Simulation summary

Task: estimate the r2SCAN+rVV10 result for the (2 2 1) surface of Heusler AlCu2Zr in #225.
Answer: surface energy 2.15 J/m²

Task: estimate the r2SCAN result for the (0 0 1) surface of orthorhombic GaIr2Y2 in #71.
Answer: surface energy 1.26 J/m²

Q: What does r2SCAN+rVV10 give for the (2 1 0) surface of tetragonal La2SnTe in #123?
A: The surface energy is 0.88 J/m².

Task: estimate the r2SCAN+rVV10 result for the (10-17) surface of rhombohedral AgBa2ClO2 in #166.
Answer: surface energy 0.58 J/m²

Q: What does r2SCAN give for the (0 0 1) surface of tetragonal Ge2Mg2Y in #123?
A: The surface energy is 1.03 J/m².

Task: estimate the r2SCAN result for the (1 0 1) surface of tetragonal Ge2Mg2Th in #123.
Answer: surface energy 1.11 J/m²

Task: estimate the r2SCAN+rVV10 result for the (1 1 1) surface of cubic Au2HfZn in #225 (same orientation, cut at a different position).
Answer: surface energy 1.68 J/m²

Task: estimate the r2SCAN+rVV10 result for the (211) surface of ZrCu2Zn in Fm-3m.
Answer: surface energy 2.11 J/m²